According to rev-vdW-DF2, HCHO on the (10-11) surface of ruthenium (remark: this method missed its lab check) has an E_ads (negative if bound) of -1.95 eV and an E_f [CH4(g)/H2O(g)/H2(g) reference] of 0.39 eV.

At the r²SCAN with HSE06 band edges level, a B-for-N substitution (B_N) in ScAl7N8 (space group Cm, monoclinic) (chemically ordered alloy, host site 2a with 4-fold Al coordination, d_avg = 1.94 Å, in the growth limit that most favors the defect, μ_B = -0.7 eV and μ_N = -3.05 eV vs. the elements) (remark: the host itself is unstable; the chemical potentials are unsure; an unsure finite-size correction; not checked against measurements) shows a formation energy E_f of the defect with charge +4 for a Fermi level at the top of the valence band of -2.51 eV and a formation energy E_f of the defect with charge +3 for a Fermi level at the top of the valence band of -1.12 eV.

According to r²SCAN+rVV10, one Pd atom on free-standing pristine monolayer 1H-WSe2, at 6% biaxial tension (remark: not checked against measurements; assumes that the spin changes freely) has a penetration barrier through the sheet from the landing site of 1.46 eV.

At the transition-state theory on rev-vdW-DF2//r²SCAN+rVV10 level, the reaction PH2(tBu) → PH2* + tBu* (PH2(tBu) = (tert-butyl)phosphine) on buckled-dimer p(2×2) phase of the clean (100) face of silicon (at a gas pressure of 10 Pa, in a 1.18 nm² simulation cell) (remark: this method missed its lab check on sticking probabilities; a higher saddle may lie on the way; a lower path may exist; with estimated vibrations) shows a log10 of the net turnover frequency in s⁻¹ at 150 °C, neglecting competing reactions of -3.9, a log10 of the net turnover frequency in s⁻¹ at 250 °C, neglecting competing reactions of -0.7, a log10 of the net turnover frequency in s⁻¹ at 350 °C, neglecting competing reactions of 0.5 and a log10 of the net turnover frequency in s⁻¹ at 450 °C, neglecting competing reactions of 0.5.

At the r2SCAN level, the Ru interstitial (Ru_i) in zirconium nitride (space group Fm-3m, cubic) shows a Ru Bader charge of -0.14 e, a local magnetic moment on Ru of 0.0 μ_B, a relaxation volume ΔV_rel of 23.1 Å^3, a nearest Ru–N separation of 2.05 angstrom and a nearest Ru–Zr separation of 2.18 angstrom.

At the scalar-relativistic CCSD(T) level, the Si + Ag system (two neutral atoms in free space) (lowest-energy electronic solution found, vs. two non-interacting atoms) (remark: not checked against measurements; less sure, as one determinant describes the pair poorly) shows an energy relative to the separated atoms at R = 0.8 Å of 272.6 eV.

At the PBEsol level, a Cr-for-Ti substitution (Cr_Ti) in titanium disilicide (space group Fddd, orthorhombic) (lattice parameters ordered a < b < c) (remark: not checked against measurements) shows a defect formation energy relative to the lowest-energy Cr site at the Ti-rich limit where a native defect becomes spontaneous of 0.00 eV, a defect formation energy relative to the lowest-energy Cr site at the Si-rich limit where a native defect becomes spontaneous of 0.00 eV and a relative formation energy of Cr (most stable site = 0) at chemical potentials midway between the two limits of 0.00 eV.

At the r²SCAN on r²SCAN+rVV10 geometries level, one CO molecule in glassy phosphosilicate network of composition Si32P4O74 with 0.125 P atoms per Si (remark: not checked against measurements; the glass is a bond-switching model) shows an incorporation energy at the lowest-energy site (relative to the isolated gas species, negative if bound, median of 5 supercells) of -0.06 eV.

According to r2SCAN, a Ga atom (with a share of the trapped electrons; neighbours O at 1.87, 1.88 and 1.89 Å; nearest metal Ga at 2.55 Å; 1.83 Å from the defect) at an O vacancy (charge 0; the missing O was bonded to 2 Ga and 1 Zn; nearest metals Ga at 1.5 Å, Ga at 1.8 Å, Ga at 3.2 Å, Zn at 3.3 Å and Zn at 3.4 Å) in amorphous indium gallium zinc oxide with an atomic ratio of In:Ga:Zn = 1:1:2 (remark: such values missed their lab check; a learned potential made the glass; includes a lasting rearrangement of the glass) has a ⁷¹Ga quadrupolar coupling constant C_Q of 12.2 MHz and a quadrupolar asymmetry parameter η_Q of 0.35.

According to rev-vdW-DF2//r²SCAN+rVV10, the reaction O-H* + In(acac)3 → O-In(acac)2* + Hacac (first ligand exchange) on OH-covered bixbyite In2O3(111), bridging OH site density 3.4 per nm² (A = 1.78 nm² per surface cell) (remark: r2SCAN+rVV10 missed its lab check on barriers) has an overall reaction barrier, maximum energy rise from any state to a subsequent state, including product desorption of 1.15 eV.

At the HSE06-D3(BJ)//r²SCAN+rVV10 level, the reaction [C5H9O2]* + Ru(EtCp)2 → EtCp* + [C5H9O2]Ru(EtCp) (Ru(EtCp)2 = bis(ethylcyclopentadienyl)ruthenium) at a full inhibitor layer of pivalic acid (bound by tBuCOOH + OH* → C5H9O2* + H2O; 0.7 per nm²) on methylated amorphous SiO2 (a model of SiOCH), with 2.8 Si-CH3 and 1.4 OH per nm² (1.45 nm² cell) (remark: not checked against measurements; one patch of a glass that a learned potential made; the slab may have a lower form) shows a net reaction energy with reactants and products at infinite separation of 2.89 eV.

According to transition-state theory on HSE06-D3(BJ)//r²SCAN+rVV10, RuO4 adsorbed on 4H-SiC(0001), with one OH on each top Si atom (0.98 nm² cell) (remark: not checked against measurements; an electron probably moves on adsorption; on the hexagonally stacked one of this polytype's two terraces) has an Arrhenius activation energy E_a,des for desorption of the intact molecule, T = 250 °C of 0.29 eV, a log10 of the rate constant for non-dissociative desorption in s⁻¹ at 150 °C of 11.6, a log10 of the rate constant for non-dissociative desorption in s⁻¹ at 250 °C of 12.3, a log10 of the rate constant for non-dissociative desorption in s⁻¹ at 350 °C of 12.8 and a log10 of the rate constant for non-dissociative desorption in s⁻¹ at 450 °C of 13.1.

At the r²SCAN ΔSCF on r²SCAN+rVV10 geometries level, a C atom (in C2H5S; bonded to 3 H and C) of reacted EtSH (split into C2H5S (on Hf) and H (on O)) on bare, unpassivated (001) surface of the monoclinic polymorph of HfO2 (adsorption density 0.95 nm⁻²) (remark: its lab check passed, but had no case like this; the surface is metastable, as it has a lower form; other products may be lower) shows a C 1s binding energy (referenced to the vacuum level of the adsorbate-free surface, calibrated to one measured line) of 290.19 eV.

At the ωB97M(2)//PBE0-D3(BJ) level, the gas-phase reaction PdMe2(tmeda) → PdMe2 + tmeda (tmeda: tetramethylethylenediamine) (remark: not checked against measurements) shows a bond dissociation enthalpy at 298 K of 198.4 kJ mol⁻¹.

At the HSE06 ΔSCF on r²SCAN geometries level, a Ga atom (neighbours O at 1.87, 1.88 and 1.91 Å; H at 1.52 Å; nearest metal Ga at 2.89 Å; 1.52 Å from the defect) at interstitial H (charge -1; as H on metal; nearest metals Ga at 1.5 Å, Zn at 2.5 Å, In at 2.6 Å, Zn at 2.9 Å and In at 3.3 Å) in amorphous InGaZnO4 (cooled at 270 K/ps) (remark: not checked against measurements; a learned potential made the glass; usually not the lowest form at this charge; without the cell's charged background, about 0.2 eV higher per unit of positive charge) shows an E_B(Ga 2p) − ⟨E_B(Ga 2p, defect-free film)⟩ of -0.20 eV.

At the harmonic transition-state theory on rev-vdW-DF2 level, the reaction HfNBr2* → HfBr2* + N* on Hf/N-terminated HfN(100) (remark: this method missed its lab check on barriers; the program warned about an electronic state) shows a log10 of the forward rate constant in s⁻¹ at 200 °C of -20.2, a log10 of the forward rate constant in s⁻¹ at 300 °C of -14.4, a log10 of the forward rate constant in s⁻¹ at 400 °C of -10.4 and a log10 of the reverse reaction rate per site in s⁻¹ at unit coverages and 300 °C of 6.9.

At the r²SCAN ΔSCF on r²SCAN+rVV10 geometries level, a surface Mo atom (bonded to 10 Mo, and to N of the adsorbate; 0.1 Å above the adsorbate-free surface's top heavy atom) beside the adsorbed product of the step NH3 → NH2* + H* (NH3 dissociates at a bond to H) on pristine Mo(110) (adsorption density 0.89 nm⁻²) (remark: the product may have lower forms) shows a Mo 3d5/2 binding energy (referenced to the Fermi level, calibrated to one measured line) of 227.83 eV, a XPS chemical shift of Mo 3d5/2 from the substrate component of -0.06 eV, an initial-state part of BE(Mo 3d5/2) − BE(substrate Mo 3d5/2) of 0.05 eV and a final-state (screening) contribution to the Mo 3d5/2 binding energy shift from the substrate line of -0.11 eV.

At the r²SCAN+rVV10 level, SiMe3(OEt) adsorbed on TiN(111), with a full layer of NH in the places of the next N (molecular adsorbate, areal density 1.08 nm⁻²) (remark: not checked against measurements; an idealized termination) shows an adsorption energy E_ads (negative = exothermic) of -0.61 eV.

According to r²SCAN with a full core hole, the mean spectrum of 8 random O atoms in a-Ga2O3 (pristine structure from quench run 2, 1 eV line broadening, absolute energy scale set by the measured peak of ZnO) (remark: such values missed their lab check; a learned potential made the glass) has an E_onset (O K-edge, σ = 0.25 Mb) of 532.90 eV, a centroid energy of the O K-edge absorption spectrum between 528 and 548 eV of 538.90 eV, an E_peak (O K-edge XAS, peak 1 of 2) of 534.5 eV and a position of the 2nd of 2 oxygen K-edge absorption peaks of 538.6 eV.

At the rev-vdW-DF2 level, the band of the bend of OH bonded to two Al and Hf (the lower in wavenumber of 2 such; 2 modes per cell) at the reacting site after the step O-HfCl3* + H2O → O-HfCl2(OH)* + HCl (earlier: HfCl4 binds at O-H and loses Cl as HCl) on hydroxylated α-Al2O3(0001) surface with 15.3 bridging OH groups per nm² (in-plane cell area of 1.4 nm²) (remark: not checked against measurements; the product may have lower forms; less sure, as it couples to atoms that were held) shows an out-of-plane IR intensity per cell of 3.8 km/mol.

According to r²SCAN+rVV10, wurtzite Ga0.75Sc0.25N doped with 16.7% Al on the cation sites (stress-free, Ga28Sc12Al8N48 SQS supercell, one configuration) (remark: not checked against measurements) has a static relative permittivity ε_r normal to c at constant strain of 10.08 and a static relative permittivity ε_r along c at constant strain of 12.39.

At the LDA level, rock salt-type AlN:Y (41.7% of cations) (stress-free, Al28Y20N48 SQS supercell, one configuration) (remark: the same calculation in r2SCAN+rVV10 missed its lab check) shows a relative energy (wurtzite phase = 0) of 159.0 meV per formula unit.

At the DD-RSH-CAM level, the Mg interstitial (Mg_i) in zinc-blende gallium phosphide (space group F-43m, cubic) shows a shortest Mg–P bond length, q = +2 of 2.41 angstrom and a shortest Mg–P bond length, q = 0 of 2.39 angstrom.

According to ωB97X-D3(BJ), gaseous HNO3 (name: nitric acid) has a smallest nitrogen-oxygen bond distance of 1.188 angstrom, a maximum bond length d_max(N–O) of 1.387 angstrom and a bond length r(O-H) of 0.971 angstrom.